DFT results

Q: What does PBEsol ΔSCF on r2SCAN+rVV10 geometries give for a C atom (bonded to O and Mo; one of 5 alike) of intact adsorbed Mo(CO)6 on clean MgO(100) slab (adsorption density 0.71 nm⁻²) (remark: not checked against measurements; a bond of the surface opens; less sure, as electrons probably drifted into a level that the hole pulls down)?
A: The C 1s XPS chemical shift vs. C bonded to O and Mo in gaseous molybdenum hexacarbonyl is -2.27 eV.

Q: What does RPBE//rev-vdW-DF2 give for the reaction Mo(HBr)NBr3* → MoNBr3* + HBr* on Mo/N-terminated β-Mo2N(001) (remark: the program warned about an electronic state; no saddle was found on the path; the top lies below the separated reactants or products)?
A: The proposed-path barrier height above the adsorbed initial state is -0.03 eV.